Calculated properties

## amorphous In-Ga oxide (In:Ga = 1:2), Ga atom (neighbours O at 1.85, 1.93, 1.97 and 1.98 Å; nearest metal Ga at 2.68 Å; 2.09 Å from the defect) at an O vacancy holding one H (charge 0; as H on metal; the missing O was bonded to 4 Ga; nearest metals Ga at 1.7 Å, Ga at 2.0 Å, Ga at 2.1 Å, Ga at 2.1 Å and Ga at 3.3 Å)
LAK on r2SCAN geometries results
remark: not checked against measurements; a learned potential made the glass; the isotropic part lacks core polarization; this form is never the stable one in HSE06
⁶⁹Ga isotropic hyperfine coupling constant: 760 MHz
⁶⁹Ga hyperfine tensor eigenvalue closest to zero: 712 MHz
⁶⁹Ga hyperfine tensor eigenvalue of second-largest magnitude: 714 MHz
largest-magnitude principal component of the gallium-69 hyperfine interaction: 852 MHz